Calculated properties

Within r²SCAN, the Hf-O pair (Hf_Si–O_N) in beta-silicon nitride (space group P63/m, No. 176) (defect charge -3, near-Cs geometry, strictly C1) is found to have an oxygen–silicon bond distance in the defect center of 1.632 Å and a net integrated spin magnetization of 0 μB.